Calculated properties

r²SCAN predicts that CaAg2ZnF8 (space group C2/m) has a shortest nearest-neighbor distance of 1.963 Å.